DFT results

According to PBE0-D4//rev-vdW-DF2, solid Zr(C14H24N)(C7H7) (C14H24N has SMILES Cc1c(C(C)(C)C)[n-]c(C(C)(C)C)c1C, C7H7 has SMILES C1=CC=C[CH-]C=C1) (crystal of discrete molecules, P212121, 4 f.u. per primitive cell) (remark: the same calculation in rev-vdW-DF2 missed its lab check on differences between like compounds) has a static-lattice sublimation energy of 102.5 kJ mol⁻¹, a sublimation enthalpy at 298 K from the static energy with a −2RT correction of 97.5 kJ mol⁻¹ and a D4 dispersion correction to the static sublimation energy of 118.4 kJ mol⁻¹.
According to r2SCAN-D4//rev-vdW-DF2, solid Cu(C7H11N2)2 (C7H11N2 has SMILES CC([NH-])=CC1=NCCC1) (molecular crystal, sp. gr. P-1, Z(primitive) = 2) (remark: the same calculation in rev-vdW-DF2 missed its lab check on differences between like compounds) has a static-lattice sublimation energy of 137.9 kJ mol⁻¹, a molar enthalpy of sublimation at T = 298 K of 131.6 kJ mol⁻¹ and a D4 dispersion correction to the static sublimation energy of 85.1 kJ mol⁻¹.
At the rev-vdW-DF2 level, solid Ti(C10H18P3)2 (C10H18P3 has SMILES CC(C)(C)c1p[p-]c(C(C)(C)C)p1) (molecular crystal, space group C2221, 2 formula units per primitive cell, an ordered model of a disordered crystal) (remark: this method missed its lab check on differences between like compounds; this functional's sublimation energies depend on the pseudopotentials) shows a static-lattice sublimation energy of 155.1 kJ mol⁻¹, a sublimation enthalpy at 298 K from the static energy with a −2RT correction of 150.1 kJ mol⁻¹, an E(unrelaxed isolated molecule) − E(crystal per molecule) of 165.5 kJ mol⁻¹ and an energy of the gas-phase optimised molecule relative to the isolated molecule in its crystal conformation of -10.4 kJ mol⁻¹.
At the r2SCAN-D4//rev-vdW-DF2 level, solid Ba(C12H26O6)(hfac)2 (C12H26O6 has SMILES COCCOCCOCCOCCOCCOC) (molecular crystal, sp. gr. C2/c, Z(primitive) = 4) (remark: the same calculation in rev-vdW-DF2 missed its lab check on differences between like compounds) shows a static-lattice sublimation energy of 148.4 kJ mol⁻¹, a sublimation enthalpy at 298 K from the static energy with a −2RT correction of 143.5 kJ mol⁻¹ and a D4 dispersion correction to the static sublimation energy of 94.0 kJ mol⁻¹.
According to PBE0-D4//rev-vdW-DF2, the sublimation of Nb2I10 (P-1 phase, molecular solid, 1 formula unit in each primitive cell) (remark: the same calculation in rev-vdW-DF2 missed its lab check on differences between like compounds) has a static-lattice sublimation energy of 227.3 kJ mol⁻¹, a molar enthalpy of sublimation at T = 298 K of 222.4 kJ mol⁻¹ and a D4 dispersion correction to the static sublimation energy of 237.1 kJ mol⁻¹.
At the PBE0-D4//rev-vdW-DF2 level, solid C6H16Cl2GeN2 (SMILES CN(C)CC[N+](C)(C)[Ge-]([Cl])[Cl]) (molecular crystal, sp. gr. P21/c, Z(primitive) = 4) (remark: the same calculation in rev-vdW-DF2 missed its lab check on differences between like compounds) shows a static-lattice sublimation energy of 109.1 kJ mol⁻¹, a sublimation enthalpy at 298 K from the static energy with a −2RT correction of 104.1 kJ mol⁻¹ and a D4 dispersion correction to the static sublimation energy of 85.0 kJ mol⁻¹.
According to r2SCAN-D4//rev-vdW-DF2, solid Ta(C2H6NO)2(NMe2)3 (C2H6NO has SMILES CN(C)[O-]) (molecular crystal, sp. gr. P21/c, Z(primitive) = 4) (remark: the same calculation in rev-vdW-DF2 missed its lab check on differences between like compounds) has a static-lattice sublimation energy of 96.0 kJ mol⁻¹, a sublimation enthalpy at 298 K from the static energy with a −2RT correction of 91.0 kJ mol⁻¹ and a D4 dispersion correction to the static sublimation energy of 58.6 kJ mol⁻¹.
At the rev-vdW-DF2 level, the sublimation 1/2 Zn2(S2CNEt2)2(Et)2(s) → ZnC7H15NS2(g) (molecular crystal, sp. gr. P21/c, Z(primitive) = 2) (remark: this method missed its lab check on differences between like compounds; this functional's sublimation energies depend on the pseudopotentials) shows a static-lattice sublimation energy of 123.6 kJ mol⁻¹ and a molar enthalpy of sublimation at T = 298 K of 120.2 kJ mol⁻¹.
According to rev-vdW-DF2, crystalline Al(C2H7N)H3 (C2H7N SMILES: CNC) (molecular crystal, sp. gr. P21/c, Z(primitive) = 4) (remark: this method missed its lab check on differences between like compounds; this functional's sublimation energies depend on the pseudopotentials) has a static-lattice sublimation energy of 91.7 kJ mol⁻¹, a molar enthalpy of sublimation at T = 298 K of 85.7 kJ mol⁻¹, an E(unrelaxed isolated molecule) − E(crystal per molecule) of 98.8 kJ mol⁻¹ and an energy of the gas-phase optimised molecule relative to the isolated molecule in its crystal conformation of -7.2 kJ mol⁻¹.
According to PBE0-D4//rev-vdW-DF2, solid Mo(iPr-amd)(C5Me5)(NtBu) (crystal of discrete molecules, P212121, 4 f.u. per primitive cell) (remark: the same calculation in rev-vdW-DF2 missed its lab check on differences between like compounds) has a static-lattice sublimation energy of 106.4 kJ mol⁻¹, a sublimation enthalpy at 298 K from the static energy with a −2RT correction of 101.5 kJ mol⁻¹ and a D4 dispersion correction to the static sublimation energy of 127.4 kJ mol⁻¹.
According to r2SCAN-D4//rev-vdW-DF2, the volatilization of 2 formula units of crystalline CdCl2 as one Cd2Cl4 molecule (layered structure, space group R-3m, 1 formula unit per primitive cell) (remark: the same calculation in rev-vdW-DF2 missed its lab check on differences between like compounds) has a static-lattice sublimation energy of 272.4 kJ mol⁻¹ and a molar enthalpy of sublimation at T = 298 K of 267.6 kJ mol⁻¹.
According to r2SCAN+rVV10//rev-vdW-DF2, the sublimation 1/2 Cu2(C14H25N2O)2(s) → CuC14H25N2O(g) (C14H25N2O has SMILES COC(=NC1CCCCC1)[N-]C1CCCCC1) (molecular crystal, space group P21/c, 2 formula units per primitive cell) (remark: the same calculation in rev-vdW-DF2 missed its lab check on differences between like compounds) has a static-lattice sublimation energy of 363.0 kJ mol⁻¹ and a molar enthalpy of sublimation at T = 298 K of 357.1 kJ mol⁻¹.